DFT results

According to r2SCAN+rVV10, the etch step (*N)2(*NH)HfF + H2O(g) → (*N)2HfF(OH)···*NH2 (H2O adding across the Hf-N back bond (to *NH); Hf in place of the reacting Si atom; the site also has a dative bond to *NH) on (0001) surface of β-Si3N4 terminated by NH2 (6.0 nm⁻²) and NH (6.0 nm⁻²) (1.50 nm² cell) has a change in surface-normal dipole per cell with products adsorbed vs. the pre-reaction surface (outward positive) of -0.04 e Å. According to r2SCAN+rVV10, the etch step (*O)2Si(OH)2 + H3PO4(g) → (*O)Si(OH)2(OPO(OH)2) + *OH (H3PO4 breaking the Si-O back bond; once the site has reacted with 1 H2O) on a-SiO2 (4.1 OH/nm²) (at the Si that starts bonded to O at 1.61, O at 1.63, O at 1.63 and O at 1.63 Å, whose 1.63 Å bond breaks, 1.45 nm² cell) (remark: one patch of a glass that a learned potential made; one site of one small amorphous model; the surface is metastable, as it has a lower form) has a change in surface-normal dipole per cell with products adsorbed vs. the pre-reaction surface (outward positive) of -0.02 e Å.